Computed values

Formula  Case  Theory  Remark  Result
single H atom inserted into amorphous TaC  in one cell, at the highest saddle of the easiest endless path, with nearby atoms C 1.41, Ta 1.94, Ta 1.95, Ta 2.36 Å away  r²SCAN  a learned potential made the glass  Bader charge QB of hydrogen -0.24 e; approximate volume change per added H atom 3.7 Å^3; largest single-atom displacement in the host matrix (species: C) 0.46 Å
an O vacancy holding one H in amorphous In-Al-Zn oxide (In:Al:Zn = 3:1:2)  charge 0, with H bonded to Al at 1.62 Å, Al at 1.87 Å, and 2.42 Å from the nearest O  r²SCAN  a learned potential made the glass  QTAIM charge of H -0.81 e
single H atom inserted into amorphous W64B20N16  most stable site in one supercell, with W atoms at 1.83, 1.85 and 1.89 Å  r²SCAN  a learned potential made the glass  Bader charge QB of hydrogen -0.44 e; approximate volume change per added H atom 2.8 Å^3; largest single-atom displacement in the host matrix (species: B) 0.14 Å